First-principles data

We ran r2SCAN-D4//ωB97X-D3(BJ) on the gas-phase protolysis TaH3Cp2 + CH3C(O)OH → TaH2(CH3C(O)O)Cp2 + H2 (remark: the same calculation in ωB97M-V missed its lab check on transition metals' reaction enthalpies) and found that its H(products) − H(reactants) at 298 K is -52.4 kJ mol⁻¹.
We ran HSE06 on r2SCAN geometries on a Ga atom (bonded to 4 O; 2.96 Å from the defect) at interstitial H (charge -1; as a hydroxyl; nearest metals Zn at 2.6 Å, Ga at 2.6 Å, Zn at 2.7 Å, Zn at 2.8 Å and Ga at 2.9 Å) in a-GaZnO (Ga:Zn = 1:1) (remark: such values missed their lab check; a learned potential made the glass; metals trap two of the electrons) and found that its ⁷¹Ga C_Q is -25.0 MHz.
We ran ωB97M-V/SMD//B3LYP-D4 on the second intermediate in the aqueous cleavage of the Si-Si bond of SiH3-SiH3 (a cluster model of silicon) by OH⁻ (4 further explicit waters, etchant at 1 mol/L, associative path; at this point: with the bond broken and a new group on the center) and found that its IAO partial charge of the central Si is 1.01 e, its IAO partial charge of the leaving silicon atom is -0.23 e and its bond order (Wiberg) of the new Si–O linkage is 0.75.
When a free-standing 1.32 nm thick (0001) film of NbSi2 (P6222) (6 atomic layers) is calculated with RPBE on rescaled r2SCAN geometries (remark: this method missed its lab check on elements' work functions), the work function Φ is 3.94 eV.